silicon-I, C-C pair (C_i–C_Si), charge 0, spin 1, about D2d symmetry, nucleus: Si with 4 Si at 2.34 to 2.36 Å, 3.95 Å from the atom with the most spin, mean of 4 alike | hybrid DFT (HSE06) (remark: the isotropic part lacks core polarization) | eigenvalue of A(²⁹Si) closest to zero 1.04 MHz | ²⁹Si principal hyperfine coupling constant (intermediate in magnitude) 1.45 MHz | ²⁹Si principal hyperfine coupling constant of largest magnitude 1.61 MHz
3C-silicon carbide, B at the C position (B_C), 3C polytype, charge 0, spin 1/2, about C1 symmetry, nucleus: Si with 3 C at 1.89 to 1.90 Å and 1 B at 1.92 Å, 1.92 Å from the atom with the most spin | hybrid DFT (HSE06) (remark: the isotropic part lacks core polarization) | eigenvalue of A(²⁹Si) closest to zero 20.7 MHz | ²⁹Si principal hyperfine coupling constant (intermediate in magnitude) 21.2 MHz | ²⁹Si principal hyperfine coupling constant of largest magnitude 21.4 MHz
β-Si3N4 (space group P63/m), vacancy of N, charge +2, spin 1/2, on the N site with 3 Si at a mean 1.73 Å, about Cs symmetry, nucleus: Si with 3 N at 1.68 Å, with the most spin | hybrid DFT (HSE06) (remark: this charge is never the stable one; the isotropic part lacks core polarization) | eigenvalue of A(²⁹Si) closest to zero -78.9 MHz | ²⁹Si principal hyperfine coupling constant (intermediate in magnitude) -79.2 MHz | ²⁹Si principal hyperfine coupling constant of largest magnitude -122 MHz